DFT results

## amorphous-phase InGaZnO4, O atom (bonded to 2 In and 1 Ga; 3.83 Å from the defect) at an O vacancy holding one H (charge -1; as H on metal; the missing O was bonded to 3 In; nearest metals In at 1.9 Å, In at 2.0 Å, In at 2.2 Å, Zn at 3.0 Å and In at 3.1 Å)
HSE06 on r²SCAN geometries results
remark: such values missed their lab check; a learned potential made the glass; it may ionize in a larger cell; metals trap two of the electrons, and in HSE06 such forms are almost never as stable as charge +1
¹⁷O quadrupolar coupling constant C_Q: 5.74 MHz